With r2SCAN+rVV10 with HSE06 band edges, we obtain for the LiOH (001)/BaSrTi₂O₆ (110) [perovskite (100)] heterointerface a valence offset (film less substrate) of -1.09 eV and a conduction offset (film less substrate) of 1.79 eV.

Calculations on the hexagonal CdS (11-20)/RbLaO₂ (0001) heterointerface with r2SCAN+rVV10 with HSE06 band edges yield a valence offset (film less substrate) of -1.92 eV and a conduction offset (film less substrate) of -4.48 eV.

Calculations on the MoSe₂ (0001)/Sr₄As₂O (001) heterointerface with r2SCAN+rVV10 with HSE06 band edges yield a valence offset (film less substrate) of -0.723 eV and a conduction offset (film less substrate) of -1.07 eV.

With r2SCAN+rVV10 with HSE06 band edges, we obtain for P63mc AlN(0001)A on P63/mmc MoS2(0001) a valence offset (film less substrate) of -0.550 eV and a conduction offset (film less substrate) of 3.65 eV.

With r2SCAN+rVV10 with HSE06 band edges, we obtain for P-1 In4Sn3O12(01-1) on Fm-3m ZrO2(111) a valence offset (film less substrate) of -0.358 eV and a conduction offset (film less substrate) of -2.57 eV.

Calculations on P-3m1 SnS2(0001) on Fm-3m SnF3(111) with r2SCAN+rVV10 with HSE06 band edges yield a valence offset (film less substrate) of 0.165 eV and a conduction offset (film less substrate) of -1.52 eV.

Calculations on R-3c Al2O3(0001) on R-3 ZnPtF6(01-12) with r2SCAN+rVV10 with HSE06 band edges yield a valence offset (film less substrate) of 1.12 eV and a conduction offset (film less substrate) of 5.05 eV.

With r2SCAN+rVV10 with HSE06 band edges, we obtain for the MgAl₂O₄ (100)/SrTiO₃ (100) heterointerface, coincidence cell 2 a valence offset (film less substrate) of -1.25 eV and a conduction offset (film less substrate) of 2.68 eV.